DFT results

According to r2SCAN+rVV10, the (001) surface of CdAl2PoTe3 (P1) has a semilocal electron affinity of 4.10 eV and a semilocal ionisation energy of 6.07 eV. At the r2SCAN level, the (311) surface of C (Fd-3m) shows a semilocal electron affinity of 2.03 eV and a semilocal ionisation energy of 6.39 eV. In experiments on C (diamond, Fd-3m), the electron affinity is -1.3 eV (hydrogen-terminated surface) and the ionisation energy is 6.02 eV (single crystal, photoelectric threshold, type IIb, photoemission). At the r2SCAN+rVV10 level, the (10-1) surface of RbKCuP (P21/m) shows a semilocal electron affinity of 0.13 eV and a semilocal ionisation energy of 1.38 eV. According to r2SCAN+rVV10, the (0001) surface of SrCd2Br6 (R-3) has a semilocal electron affinity of 4.06 eV and a semilocal ionisation energy of 7.62 eV. According to r2SCAN+rVV10, BeNiF6 (0 1 0) (P21/c, No. 14) has a semilocal electron affinity of 8.98 eV and a semilocal ionisation energy of 10.40 eV. At the r2SCAN+rVV10 level, PbFCl-type PbIF (0 0 1) shows a semilocal electron affinity of 4.38 eV and a semilocal ionisation energy of 6.39 eV. According to r2SCAN+rVV10, GaCl (0 0 1) (C2/m, No. 12) has a semilocal electron affinity of 4.10 eV and a semilocal ionisation energy of 4.83 eV. At the r2SCAN+rVV10 level, In(TeO3)Br (1 0 0) (P21/c, No. 14) shows a semilocal electron affinity of 3.54 eV and a semilocal ionisation energy of 7.03 eV. At the r2SCAN+rVV10 level, the (001) surface of Sr2InO3Cl (P4/nmm) shows a semilocal electron affinity of 2.96 eV and a semilocal ionisation energy of 5.85 eV. According to r2SCAN+rVV10, tetradymite-type Bi2Te2Se (0001) (R-3m, No. 166) has a semilocal electron affinity of 4.68 eV and a semilocal ionisation energy of 5.27 eV. At the r2SCAN+rVV10 level, GaGe14VO32 (0 1 0) (Cm, No. 8) shows a semilocal electron affinity of 7.21 eV and a semilocal ionisation energy of 8.37 eV.